Compound	Space group	Case	Functional	Remark	Result
ReLi4NaO6	C2	-	DFT (PBEsol)	-	energy of mixing from Na5ReO6 and Li5ReO6 in the C2/m structure 21.53 meV/atom
BiSbBr6	R3	two-dimensional crystal, 1 layer	optB88-vdW	-	calculated smallest direct gap 2.706 eV
ZnMg2CdS3Se	Cm	-	PET-OMAD-S (machine-learned potential)	-	transverse speed of sound in a polycrystal 2.283 km/s; elastic Debye temperature 268.9 K
HfN (10-10) surface	P6_3/mmc	10.8 Å film	DFT (PBEsol)	-	mean distance to the nearest neighbour 2.210 Å; distance between the film's outermost nuclei 9.505 Å; shortest distance between two atoms 2.166 Å
CuTe (110) surface	Fm-3m	3.8 Å film	DFT (PBEsol)	-	surface energy 0.65 J/m²
M-type LuTaO4	C2/c	(010) surface, 16.3 Å film	MACE-MPA-0 (machine-learned potential)	-	surface energy 1.26 J/m²
GaAgS2	-	(110)-cut slab, about 8 Å thick (on the ordered crystal's own axes), with Te for the outermost S	DFT (PBE)	-	mean distance to the nearest neighbour 2.398 Å; height between the outermost atoms 7.996 Å; distance from a replaced site to the nearest atom of the rest of the film 2.518 Å
NiPtGe2	Pmn2_1	-	optB88-vdW	doubtful: it includes the strain energy of another functional's geometry	formation energy -0.35 eV per atom
Ga3Al2PAs4	R3m	-	SevenNet-l3i5 (machine-learned potential)	-	formation energy -0.43 eV per atom
BiIn (001) surface	P4/nmm	10.0 Å film	DFT (PBE)	-	mean distance to the nearest neighbour 3.102 Å; distance between the film's outermost nuclei 8.710 Å; shortest distance between two atoms 3.079 Å
TiSTe	-	Te_Ti^{0} center in a sheet, under +3% of biaxial strain in its plane, 36-atom cell	DFT (PBEsol)	-	density of states within about 0.4 eV of the Fermi level 0.394 states/eV per atom
ordered Pt2Si0.25Ge0.75	I4/mmm	-	DFT (PBEsol)	-	density of states within about 0.4 eV of the Fermi level 0.271 states/eV per atom; energy of mixing from Pt2Si and Pt2Ge in the I4/mmm structure 3.545 meV/atom